Crystal	Symmetry	System	Theory	Remark	Result
amorphous SiCN:H dielectric whose H atomic fraction is 21% (represented by Si<sub>46</sub>N<sub>32</sub>C<sub>26</sub>H<sub>28</sub>)	-	reaction Si-N + H2 → Si-H + H-N of one molecule with one Si-N bond, one bond chosen as representative, 1.79 Å long, coordination 4 N at the attacked Si and 3 Si at the leaving N, angles to the bond at that N 115° and 124°	r2SCAN+rVV10	this method missed its lab check on reaction energies; the glass is a bond-switching model; this glass's gap and easiest reactions may be those of defects	energy of reaction from the separated gas molecule and glass, negative when energetically favored 1.44 eV
gaseous AsMe2(OSiMe3)	-	name: dimethyl(trimethylsiloxy)arsine	binary-encounter-Bethe (BEB) theory on G0W0 levels//ωB97X-D3(BJ)	not checked against measurements	electron-impact ionization rate constant (Maxwellian EEDF, T<sub>e</sub> = 2 eV) 6.4e-16 m³/s; electron-impact ionization rate constant (Maxwellian EEDF, T<sub>e</sub> = 3 eV) 5.2e-15 m³/s; electron-impact ionization rate constant (Maxwellian EEDF, T<sub>e</sub> = 5 eV) 3.4e-14 m³/s; electron-impact ionization rate constant (Maxwellian EEDF, T<sub>e</sub> = 10 eV) 1.8e-13 m³/s
non-crystalline In-Zn oxide of metal composition In:Zn = 2:1	-	O atom (bonded to 3 In and 1 Zn; 3.23 Å from the defect) at an O vacancy (charge +2; the missing O was bonded to 2 In and 1 Zn; nearest metals In at 2.4 Å, Zn at 2.6 Å, In at 2.8 Å, In at 3.0 Å and In at 3.1 Å)	HSE06 on r2SCAN geometries	such values missed their lab check; a learned potential made the glass	C_Q(¹⁷O) 2.05 MHz
the reaction SiH3N(CH3)2* → SiH2N(CH3)2* + H* on Si-terminated C54-TiSi2(111) precovered with 8.8 Si per nm²	-	1.36 nm² cell	r2SCAN+rVV10//rev-vdW-DF2	not checked against measurements	ΔE of reaction with adsorbates at infinite separation -0.31 eV
In solute at the Σ5(310)[001] STGB in fcc Rh	-	one impurity atom per 0.91 nm²	DFT (PBEsol)	only its sign in r2SCAN was checked against measurements	Rice-Wang strengthening energy per solute atom (positive = strengthening, negative = embrittling), solute left at its as-cleaved site -0.69 eV
o-HfO<sub>2</sub>	Pca2<sub>1</sub>	pair made of a H interstitial defect and Ta replacing Hf, charge -3, spin 1/2, about C1 symmetry, nucleus: O with 3 Hf at 2.10 to 2.24 Å and 1 Ta at 2.33 Å, 2.33 Å from the atom with the most spin	DD-PBE0 on HSE06 geometries	the electron may be partly the host's own	¹⁷O A<sub>iso</sub> -9.47 MHz; anisotropic part b of the ¹⁷O hyperfine interaction (A∥ = a<sub>iso</sub> + 2b) -3.28 MHz; integrated spin magnetization in the atom's Voronoi volume 0.038 electrons
Si-Ge bond oxidation by H<sub>2</sub>O<sub>2</sub> + F⁻ (aqueous, SiGe cluster model SiH(OH)<sub>2</sub>-GeH<sub>3</sub>)	-	stepwise oxidation mechanism, with 3 additional explicit waters, etchant as a preformed complex at 1 M	r2SCAN-D4/SMD//B3LYP-D4	this method missed its lab check	free energy of the pre-reaction complex with respect to the isolated reactants at 25 °C 0.0 kJ/mol; Gibbs energy of activation Δ‡G for TS1 measured from the isolated reactants (formation of the Si-F bond, 25 °C) 32.3 kJ/mol; relative Gibbs energy of intermediate 1 (adduct, 25 °C, separated reactants = 0) 21.7 kJ/mol; G(INT2) − G(separated reactants) at 25 °C (bond broken, new group on the center) -12.2 kJ/mol; Gibbs energy of the third transition state relative to the separated reactants (Ge-O forms, O-O breaks and 2 H transfers, 25 °C) 9.5 kJ/mol; ΔG(separated reactants → product complex) at 25 °C -463.4 kJ/mol
Si-I	-	Al interstitial defect, q = +2, 1 unpaired spin, defect density 1e20 cm⁻³, without phonon-carrier scattering	HSE06 (partly with r2SCAN force constants) + T-matrix and Boltzmann transport	the same calculation in r2SCAN missed its lab check on dopants that give free carriers; leaves out scattering by the defect's spin or reorientation	mean phonon-defect scattering rate at 1 THz (force-constant perturbation only) 0.0065 ns⁻¹; mean phonon-defect scattering rate at 1.5 THz (force-constant perturbation only) 0.038 ns⁻¹; mean phonon-defect scattering rate at 2 THz (force-constant perturbation only) 0.16 ns⁻¹; mean phonon-defect scattering rate at 3 THz (force-constant perturbation only) 3.0 ns⁻¹; mean phonon-defect scattering rate at 4 THz (force-constant perturbation only) 32 ns⁻¹; mean phonon-defect scattering rate at 6 THz (force-constant perturbation only) 43 ns⁻¹
one excess Y atom in organosilicate low-k dielectric (SiCOH) with 1/4 of bridges as CH<sub>2</sub>	-	q = +1, mean over supercells	r2SCAN meta-GGA	not checked against measurements; the glass is a bond-switching model; a lower path may be missing	energy barrier to migrate 10 Å from the most stable site 3.26 eV
antipolar orthorhombic (Pbca) HfO<sub>2</sub> doped with 6.25 cat.% Ca, charge-compensated by oxygen vacancies on 3.12% of the O sites	-	film constrained in plane to the (111) net of the polar phase, biaxially strained by +2%, own lowest-energy orientation, alloy modeled by one Hf<sub>30</sub>Ca<sub>2</sub>O<sub>62</sub> SQS	DFT-LDA	not checked against measurements	shortest edge length of the pseudo-cubic unit cell 5.003 Å; intermediate pseudocubic lattice constant 5.075 Å; largest pseudocubic lattice parameter 5.231 Å
a-In–Ga–Zn–O with cation ratio In:Ga:Zn = 5:1:3	-	O atom (bonded to 2 In and 2 Zn at 2.03 to 2.32 Å), sample 5, generated by quenching, no defect introduced	LAK on r2SCAN geometries	such values missed their lab check; a learned potential made the glass	C_Q(¹⁷O) 4.15 MHz
initially clean Mo(100) with 7.6 Cl atoms added per nm²	-	recoil ejection of Cl from the surface, 4.761 eV Cl recoil perpendicular to and away from the surface, outermost site, 2 Cl–Mo surface bonds, cell area 0.79 nm², 0 K, one run	r2SCAN molecular dynamics	-	ΔE<sub>pot</sub>(t = 10.32 fs) 0.78 eV; ΔE<sub>pot</sub>(t = 22.79 fs) 1.93 eV; ΔE<sub>pot</sub>(t = 37.9 fs) 2.84 eV; ΔE<sub>pot</sub>(t = 53.11 fs) 3.37 eV; ΔE<sub>pot</sub>(t = 74.75 fs) 3.69 eV
Si<sub>2</sub>Ta	P6<sub>2</sub>22	vacancy-assisted Pd migration, Ta-site species + V_Ta pair, chemical-potential range cut off by elemental precipitation or spontaneous vacancies, stability against other compounds not imposed	r2SCAN meta-GGA	this method missed its lab check; an upper bound; diffusion in real samples may be far faster	E<sub>a</sub> for diffusion, equilibrium c<sub>v</sub>, Ta-rich 8.66 eV; E<sub>a</sub> for diffusion, equilibrium c<sub>v</sub>, Si-rich 7.28 eV
sixfold-coordinated site on the α-AlF<sub>3</sub> (01-12) surface	-	reaction AlI2* + F* + SiI4(g) → AlI3* + SiFI3(g) at a top Al atom (originally bonded to 6 F), A = 1.92 nm² per surface cell	r2SCAN+rVV10	not checked against measurements; a state may be metastable	ΔE<sub>rxn</sub> for the ligand-uptake step 1.68 eV
MgF<sub>2</sub>(110) surface	-	reaction Mg(NH2)* + F* → Mg vacancy + MgF(NH2)(g) at a top Mg atom (originally bonded to 5 F), A = 1.58 nm² per surface cell	r2SCAN+rVV10	not checked against measurements; a state may be metastable	etch product desorption energy 5.69 eV
a-In–Ga–Zn–O with cation ratio In:Ga:Zn = 1:3:6	-	O atom (bonded to 1 Ga and 2 Zn; 4.00 Å from the defect) at interstitial H (charge +1; as a hydroxyl; nearest metals Zn at 2.4 Å, Zn at 2.4 Å, Zn at 2.5 Å, Ga at 2.6 Å and Zn at 2.6 Å)	LAK on r2SCAN geometries	such values missed their lab check; a learned potential made the glass	C_Q(¹⁷O) 3.00 MHz
MgO<sub>2</sub>Zn	Pmc2<sub>1</sub>	B interstitial defect, chemically ordered alloy	HSE06 hybrid DFT	a lower state may be missing; the host's gap may be too narrow; this method missed its lab check	(+1/+3) thermodynamic transition level above the valence band edge 2.79 eV; (+1/+3) thermodynamic transition level below the conduction band edge 1.07 eV
O<sub>2</sub>Si	P4<sub>1</sub>2<sub>1</sub>2	(001) facet, α-cristobalite structure, 20.7 Å slab, relaxed in the 1×1 cell, cut between atomic planes 0.79 Å apart, with O outermost on both sides, for the Si atom 0.69 Å below the outermost atom	r2SCAN meta-GGA	may depend on the slab's thickness; the slab may have begun to change phase, so it may depend on the thickness	outward displacement from the ideal bulk position -0.35 Å; magnitude of the lateral shift from the unrelaxed bulk position 0.74 Å; Bader charge 3.08 e; d<sub>min</sub>(Si-O) 1.511 Å
Rh(C<sub>2</sub>H<sub>4</sub>)(acac) + CH<sub>4</sub> → RhH(C<sub>2</sub>H<sub>4</sub>)(acac)(CH<sub>3</sub>) (gas phase, oxidative addition)	-	acac: acetylacetonate	transition-state theory with Eckart tunneling on PBE0-D3(BJ)//ωB97X-D3(BJ)	the same calculation in ωB97M-V missed its lab check on rates; overstated, as the saddle lies below the reactants; may be far slower at low pressure	common logarithm of the high-pressure limiting rate coefficient in cm³ molecule⁻¹ s⁻¹ at 100 °C -12.1; common logarithm of the high-pressure limiting rate coefficient in cm³ molecule⁻¹ s⁻¹ at 200 °C -12.3; common logarithm of the high-pressure limiting rate coefficient in cm³ molecule⁻¹ s⁻¹ at 300 °C -12.4; common logarithm of the high-pressure limiting rate coefficient in cm³ molecule⁻¹ s⁻¹ at 400 °C -12.4
one N atom replacing one O atom in a-InGaZnO<sub>4</sub>	-	at an O site originally bonded to Ga at 1.92 Å, Zn at 2.00 Å, Ga at 2.11 Å, In at 2.25 Å, Fermi level at the conduction band minimum, against ½N2 and ½O2	r2SCAN meta-GGA	a learned potential made the glass; not checked against measurements, and a related check on crystals missed; one site in one model; includes a lasting rearrangement of the glass	E^f (q = -1) 3.91 eV
B diffusion in the fcc Ir matrix, away from grain boundaries	-	-	r2SCAN meta-GGA	this method missed its lab check	total activation energy for diffusion 2.40 eV
V atom dissolved interstitially in amorphous Ni<sub>50</sub>Zr<sub>50</sub>	-	largest interstitial voids as initial sites, relaxed, arithmetic mean over sites	RPBE on r2SCAN geometries	the same calculation in r2SCAN missed its lab check; a learned potential made the glass; single hops understate the barrier to diffusion	minimum migration energy for one hop 0.82 eV
a-In–Ga–Zn–O with cation ratio In:Ga:Zn = 3:1:1	-	O atom (neighbours Ga at 1.90 Å (which has 4 O), In at 2.09 Å (5 O), In at 2.22 Å (6 O), In at 2.43 Å (6 O); 2.0 Å from the defect) at an O vacancy (charge +2; the missing O was bonded to 2 In and 1 Ga; nearest metals Ga at 1.7 Å, In at 2.1 Å, In at 2.3 Å, In at 3.2 Å and Ga at 3.3 Å)	r2SCAN meta-GGA	not checked against measurements; a learned potential made the glass; without the cell's charged background, about 0.2 eV higher per unit of positive charge; with the core hole its sign may differ	initial-state chemical shift of the O 1s binding energy from its mean in the defect-free film 0.80 eV; change in the atom's initial-state O 1s binding energy on introducing the defect 1.45 eV
a-In<sub>2</sub>O<sub>3</sub>	-	In atom (bonded to 6 O; 2.69 Å from the defect) at interstitial H (charge +1; as a hydroxyl; nearest metals In at 2.4 Å, In at 2.7 Å, In at 2.7 Å, In at 2.8 Å and In at 2.8 Å)	r2SCAN meta-GGA	such values missed their lab check, which had only other elements; a learned potential made the glass	¹¹⁵In C_Q -173 MHz; quadrupolar asymmetry parameter η<sub>Q</sub> 0.85